Simulation summary

AM05 predicts that calcium carbide (I4/mmm) (+3% biaxial strain in the (001) plane) has a hole mass (harmonic mean over directions) of 2.086 m_e, an energy relative to the unstrained cell of 9.072 meV/atom and a mean in-plane stress, positive in tension of 3.061 GPa.
optB88-vdW predicts that VIr2NbO8 (Cmm2) (remark: doubtful: it includes the strain energy of another functional's geometry) has a formation energy of -2.0 eV/atom.
DFT (PBEsol) predicts that cesium silver bismuth bromide (Fm3̄m) (+1.2% biaxial strain in the (001) plane) has a mean electron effective mass of 0.28 m_e.
WC gives CaRh₃Ge₂ (P6/mmm) (remark: doubtful) a density of states within about 0.2 eV of the Fermi level of 0.326 states/eV per atom.